Mg₂BaP₂ in #139 | PBEsol on HSE06 bands+SOC | electron mobility at 300 K (mean over directions): 100.5 cm²/(V s) | electron mobility at 300 K (in the basal plane): 98.46 cm²/(V s) | electron mobility at 300 K (along c): 104.6 cm²/(V s) | hole mobility at 300 K (mean over directions): 31.94 cm²/(V s) | hole mobility at 300 K (in the basal plane): 23.81 cm²/(V s) | hole mobility at 300 K (along c): 48.19 cm²/(V s)
wurtzite AlSb, (0001) plane strained biaxially by -0.75% | PBEsol on HSE06 bands+SOC | electron mobility at 300 K (mean over directions): 257.1 cm²/(V s) | electron mobility at 300 K (in the strained plane, on average): 202.3 cm²/(V s) | electron mobility at 300 K (normal to the strained plane): 366.7 cm²/(V s) | hole mobility at 300 K (mean over directions): 993.5 cm²/(V s) | hole mobility at 300 K (in the strained plane, on average): 1280 cm²/(V s) | hole mobility at 300 K (normal to the strained plane): 420.2 cm²/(V s) [experimental value: unstrained AlSb (phase not stated): electron mobility = 0.02 m²/(V s) (293 K, not accurately determined); unstrained AlSb (zincblende, F-43m): hole mobility = 400 cm²/(V s) (300 K)]
half-Heusler SnPdHf, (111) plane strained biaxially by -2.4% | PBEsol on HSE06 bands+SOC | electron mobility at 300 K (mean over directions): 246.0 cm²/(V s) | electron mobility at 300 K (in the strained plane, on average): 230.7 cm²/(V s) | electron mobility at 300 K (normal to the strained plane): 276.6 cm²/(V s) | hole mobility at 300 K (mean over directions): 174.0 cm²/(V s) | hole mobility at 300 K (in the strained plane, on average): 212.9 cm²/(V s) | hole mobility at 300 K (normal to the strained plane): 95.97 cm²/(V s)
HgPtNbLi in #216 | PBEsol on HSE06 bands+SOC | electron mobility at 300 K (mean over directions): 22.40 cm²/(V s) | hole mobility at 300 K (mean over directions): 242.3 cm²/(V s)
HAlS₂ in #160 | PBEsol on HSE06 bands+SOC | electron mobility at 300 K (mean over directions): 54.71 cm²/(V s) | electron mobility at 300 K (in the basal plane): 66.59 cm²/(V s) | electron mobility at 300 K (along c): 30.95 cm²/(V s)
Mg3ZnO4 in P-6m2, +1.5% biaxial strain in the (0001) plane | PBEsol on HSE06 bands+SOC | electron mobility at 300 K (mean over directions): 241.9 cm²/(V s) | electron mobility at 300 K (in the strained plane, on average): 250.7 cm²/(V s) | electron mobility at 300 K (normal to the strained plane): 224.3 cm²/(V s)
SnSi₂ in #119, (001) plane strained biaxially by +2% | PBEsol on HSE06 bands+SOC (remark: doubtful) | electron mobility at 300 K (mean over directions): 723.9 cm²/(V s) | electron mobility at 300 K (in the strained plane, on average): 1017 cm²/(V s) | electron mobility at 300 K (normal to the strained plane): 137.2 cm²/(V s)
AlGa₂N₃ in #156, uniaxial [0001] strain of +2% | PBEsol on HSE06 bands+SOC | electron mobility at 300 K (mean over directions): 1485 cm²/(V s) | electron mobility at 300 K (along the stress): 1584 cm²/(V s) | electron mobility at 300 K (across the stress, on average): 1436 cm²/(V s) | hole mobility at 300 K (mean over directions): 62.63 cm²/(V s) | hole mobility at 300 K (along the stress): 13.01 cm²/(V s) | hole mobility at 300 K (across the stress, on average): 87.44 cm²/(V s)
SnS in #36, (001) plane strained biaxially by -1.5% | PBEsol on HSE06 bands+SOC | electron mobility at 300 K (mean over directions): 207.8 cm²/(V s) | electron mobility at 300 K (in the strained plane, on average): 229.1 cm²/(V s) | electron mobility at 300 K (normal to the strained plane): 165.4 cm²/(V s) | hole mobility at 300 K (mean over directions): 143.8 cm²/(V s) | hole mobility at 300 K (in the strained plane, on average): 100.5 cm²/(V s) | hole mobility at 300 K (normal to the strained plane): 230.4 cm²/(V s) [experimental value: SnS (Pnma): electron mobility = 92 cm²/(V s) (single crystal, 1.7e+18 carriers per cm³, 298 K, n-type, S-deficient SnS1-x (Sn:S about 1:0.96)), hole mobility = 90 cm²/(V s) (single crystal, 1e+18 carriers per cm³, 300 K, p-type)]
RhYTe in #216, (111) plane strained biaxially by -1.6% | PBEsol on HSE06 bands+SOC | electron mobility at 300 K (mean over directions): 415.4 cm²/(V s) | electron mobility at 300 K (in the strained plane, on average): 242.9 cm²/(V s) | electron mobility at 300 K (normal to the strained plane): 760.4 cm²/(V s) | hole mobility at 300 K (mean over directions): 1040 cm²/(V s) | hole mobility at 300 K (in the strained plane, on average): 1245 cm²/(V s) | hole mobility at 300 K (normal to the strained plane): 628.6 cm²/(V s)
InAl2BN4 in P-42m | PBEsol on HSE06 bands+SOC | electron mobility at 300 K (mean over directions): 768.7 cm²/(V s) | electron mobility at 300 K (in the basal plane): 869.9 cm²/(V s) | electron mobility at 300 K (along c): 566.2 cm²/(V s) | electron mobility at 300 K (in the strained plane, on average): 869.9 cm²/(V s) | electron mobility at 300 K (normal to the strained plane): 566.2 cm²/(V s) | hole mobility at 300 K (mean over directions): 188.5 cm²/(V s)
AuBa₂As in #166 | PBEsol on HSE06 bands+SOC | electron mobility at 300 K (mean over directions): 141.0 cm²/(V s) | electron mobility at 300 K (in the basal plane): 129.8 cm²/(V s) | electron mobility at 300 K (along c): 163.3 cm²/(V s)
HfSiC₂ in #156 | PBEsol on HSE06 bands+SOC | electron mobility at 300 K (mean over directions): 620.3 cm²/(V s) | electron mobility at 300 K (in the basal plane): 859.5 cm²/(V s) | electron mobility at 300 K (along c): 141.9 cm²/(V s) | electron mobility at 300 K (along the stress): 141.9 cm²/(V s) | electron mobility at 300 K (across the stress, on average): 859.5 cm²/(V s) | hole mobility at 300 K (mean over directions): 31.19 cm²/(V s)
AlB2N3 in Cm | PBEsol on HSE06 bands+SOC | electron mobility at 300 K (mean over directions): 97.17 cm²/(V s) | electron mobility at 300 K (in the strained plane, on average): 103.7 cm²/(V s) | electron mobility at 300 K (normal to the strained plane): 84.21 cm²/(V s)
In3AlN4 in R-3m | PBEsol on HSE06 bands+SOC | electron mobility at 300 K (mean over directions): 1460 cm²/(V s) | electron mobility at 300 K (in the basal plane): 1417 cm²/(V s) | electron mobility at 300 K (along c): 1545 cm²/(V s) | hole mobility at 300 K (mean over directions): 47.58 cm²/(V s) | hole mobility at 300 K (in the basal plane): 39.69 cm²/(V s) | hole mobility at 300 K (along c): 63.35 cm²/(V s) [experimental value: Al0.25In0.75N (alloy, P63mc): electron mobility = 2 cm²/(V s) (film, 8e+19 carriers per cm³, RF reactive magnetron sputtered near 300 °C); In0.75Al0.25N (alloy, P63mc): electron mobility = 2 cm²/(V s) (film, 8e+19 carriers per cm³)]
RhKSe₂ in #166 | PBEsol on HSE06 bands+SOC | electron mobility at 300 K (mean over directions): 225.4 cm²/(V s) | electron mobility at 300 K (in the basal plane): 281.8 cm²/(V s) | electron mobility at 300 K (along c): 112.5 cm²/(V s)